Computed values

formula  space group  system  functional  remark  result
Ir(acac)3 on the Al-covered Ir(111) surface (Al coverage 11.2 nm⁻²)  -  1.61 nm² cell, acac: acetylacetonate  optB88-vdW//rev-vdW-DF2  the same calculation in rev-vdW-DF2 missed its lab check on clean surfaces; the search may have missed a lower arrangement of the layer; it binds differently on the clean surface  ΔΔE_ads vs. clean surface (positive = weaker binding) 1.41 eV
polar Pca2₁ HfO2 with cation-site Nb and anion-site N fractions of 12.5% and 6.25% respectively  -  no applied stress, one quasirandom Hf28Nb4O60N4 supercell, single-domain homogeneous reversal by way of the T phase (P4_2/nmc)  HSE06 on r2SCAN+rVV10 geometries  not checked against measurements; the tetragonal structure is distorted  ΔEsw (switching barrier) 68.0 meV per formula unit
an O vacancy near the interface of amorphous HfO2 on amorphous SiO2  -  1.5 Å into the amorphous SiO2 from interface 1, total charge +2, reaction: H in the O vacancy + H on a nearby anion → the vacancy + H2  HSE  one path at one site in one model; the reactants have a lower arrangement; not checked against measurements  reaction energy, ΔE -0.15 eV
gas-phase dissociation SiH2(NSi2H6)⁺ → SiH2 + NSi2H6⁺ (rearranged)  -  -  ωB97M-V//ωB97X-D3(BJ)  not checked against measurements  dissociation energy (T = 0 K) 2.83 eV
low-cristobalite SiO2(101) surface with 4.9 F per 100 Å²  -  etch step (*O)3SiF + HF(g) + HF(g) → (*O)2SiF2 + *OH + HF(g) (HF breaking the Si-O back bond, with a second HF as the proton's relay), in-plane cell area of 1.63 nm²  rev-vdW-DF2//r2SCAN+rVV10  r2SCAN+rVV10 missed its lab check on barriers  E_act (adsorbed reactants → TS) 0.88 eV; ΔETS vs. isolated reactants 0.26 eV; ΔE‡_rev (adsorbed products → TS) 0.38 eV
gas-phase reaction Hf(NEt2)4 → HfH(NEt2)3 + EtN=CHMe  -  -  PBE0-D3(BJ)  not checked against measurements; the saddle lies below the separated products  single-step barrier height in enthalpy at 298 K 169.0 kJ/mol; ΔS‡ (298 K, 1 bar), one step -17 J/(mol K)
bare MgO(100) surface  -  Hf atom (bonded to 4 Cl, and to O of the surface) of intact adsorbed HfCl4, at a coverage of 0.71/nm²  r2SCAN on r2SCAN+rVV10 geometries  a bond of the surface opens  Hf Bader charge (ground state) 2.39 e
gas-phase dissociation (SiMeCl2)2⁻ → CH3SiClSiCl2CH3⁻ + Cl  -  parent molecule: 1,1,2,2-tetrachloro-1,2-dimethyldisilane  ωB97M-V//ωB97X-D3(BJ)  not checked against measurements  dissociation energy (T = 0 K) 2.93 eV
an isolated pair of neutral Ar and W atoms  -  lowest electronic state found, the interaction energy over the bare nuclei's repulsion  scalar-relativistic r2SCAN  not checked against measurements  φ(r = 0.3 Å) 0.121; φ(r = 0.35 Å) 0.0941; φ(r = 0.4 Å) 0.0743; φ(r = 0.45 Å) 0.0587; φ(r = 0.5 Å) 0.0468; φ(r = 0.6 Å) 0.0310
a-Al2O3 slab with 7.2 surface OH per nm²  -  SnCl4 adsorbed, 1.11 nm² periodic slab, gas held at 10 Pa  transition-state theory on r2SCAN+rVV10  not checked against measurements; one patch of a glass that a learned potential made; the slab has a lower form  log10 of the equilibrium fractional coverage by the intact molecule at 250 °C, ignoring reactions -0.1
gas-phase dissociative electron attachment e⁻ + Hf(OtBu)4 → Hf(OtBu)3 + OtBu⁻  -  -  B2GP-PLYP-D3(BJ)//ωB97X-D3(BJ)  not checked against measurements  0 K thermochemical threshold energy 3.55 eV
TS for the homogeneous vapor-phase exchange of ligands that converts AlH(CH3)2 and SiH2Cl2 into AlH(CH3)Cl and SiH2ClCH3  -  along the singlet reaction coordinate  ωB97X-D3(BJ)  -  incipient Si–C bond distance 2.13 Å; MBO(Si···C) for the bond being formed 0.69
the aqueous conversion of [Hf(OH)3(H2O)4]⁺ (pentagonal bipyramidal, singlet) to [Hf(OH)3(H2O)3]⁺ (octahedral, singlet)  -  balanced by liquid water  ωB97M-V/SMD//B3LYP-D4 with 12 explicit outer waters and a learned potential's vibrations  not checked against measurements; unsure by about 10 kJ/mol  ΔG⦵ at 25 °C 6.0 kJ/mol
H atom transfer from adsorbed SiH2Br2 to the Si-terminated NbSi2(10-12) surface, leaving SiHBr2*  -  -  optB88-vdW//rev-vdW-DF2  the same calculation in rev-vdW-DF2 missed its lab check; it probably has a faster way to split  activation energy from the adsorbed reactant 0.02 eV; apparent activation energy relative to the gas-phase reactant -0.89 eV
ordered Hf0.5Zr0.5O2  Pc  oxygen divacancy, ordered alloy, lowest-energy configuration for each charge state  HSE  the supercell may bias an open shell's anisotropy; not checked against measurements  dE_f/dε_∥ ((001) biaxial strain, tension positive, charge state +1, EF = E_VBM) 52 meV/%; linear coefficient of E_f(ε) for uniaxial stress in the [100] direction, ε > 0 in tension, charge state +1, εF at the VBM -2 meV/%
interstitial Cl in amorphous In-Zn-O with an In/Zn atomic ratio of 2/1  -  mean across sites, EF at CBM, reservoir ½Cl2  HSE06 (relaxed in HSE06)  a learned potential made the glass; not checked against measurements  formation energy in charge state -1 -0.44 eV
TiCl2(OH)2⁺ → OH⁺ + TiCl2(OH) (gas phase)  -  -  ωB97M-V//ωB97X-D3(BJ)  not checked against measurements  dissociation energy (T = 0 K) 6.64 eV
Rh(111) with a quarter monolayer of C  -  -  RPBE  the added element's arrangement is assumed  work function 5.5 eV
adsorbed Al(CH3)I2 on Al-terminated θ-CuAl2(001)  -  -  optB88-vdW//rev-vdW-DF2  the same calculation in rev-vdW-DF2 missed its lab check on binding energies  Gibbs free energy change on adsorption (harmonic) at 200 °C and 10 Pa -0.67 eV; Gibbs free energy change on adsorption (harmonic) at 300 °C and 10 Pa -0.40 eV; Gibbs free energy change on adsorption (harmonic) at 400 °C and 10 Pa -0.13 eV
C_Ni substitutional defect 4.4 Å beneath the Ni-terminated (100) surface of δ-Ni2Si  -  b < a < c setting, C relaxes off-site  BEEF-vdW on rescaled rev-vdW-DF2 geometries  the same calculation in rev-vdW-DF2 missed its lab check on pure metals; the clean slab may be magnetic  formation energy of substitutional C from gaseous CH4, yielding 2 H2(g) and ferromagnetic bulk Ni 4.97 eV
reaction Mo(N(CH3)2)4(NH2)* → Mo(N(CH3)2)3(NH2)* + N(CH3)2* on Mo/N-terminated β-Mo2N(001)  -  -  optB88-vdW//rev-vdW-DF2  the same calculation in rev-vdW-DF2 missed its lab check  activation energy from the adsorbed reactant 0.13 eV
GaAs  F-43m  Sn_As at the (111) intrinsic stacking fault, net charge -1, measured from its energy in the bulk on whichever side of the polar fault is lower in energy  PBEsol on rescaled r2SCAN geometries (VASP)  not checked against measurements; uncertain by about 0.005 eV from the potential step across the fault  site energy at 0.4 Å from the fault center toward the anion face (hexagonal stacking) -0.009 eV; E_seg (hexagonal stacking, 2.9 Å from the fault midplane toward the cation face) -0.009 eV
hcp Co  P63/mmc  Pt on Co's site  RPBE  this method missed its lab check  lowest eigenvalue of the elastic dipole tensor (positive for lattice expansion) 6.6 eV; median of the three elastic dipole tensor eigenvalues (positive when the crystal tends to expand) 7.7 eV; largest principal value of the elastic dipole tensor (positive for lattice expansion) 7.7 eV
B- and P-doped silica glass with B:P:Si = 3:2:14 (simulated as Si28B6P4O75)  -  one NH3 molecule, min.-energy site, 1 cell, d(center–nearest atom) = 2.2 Å in pristine glass, min. contact d(N···B) = 1.69 Å  rev-vdW-DF2 on r2SCAN+rVV10 geometries  not checked against measurements; the glass is a bond-switching model; a structure isn't fully relaxed  solution energy E_sol (gas-phase reference, negative = bound) -0.93 eV